DFT results

According to HSE06, the (101) face of CuSn<sub>4</sub> intermetallic [P4/nbm, no. 125] (4.3 Å slab) has a calculated band gap of 0.00 eV.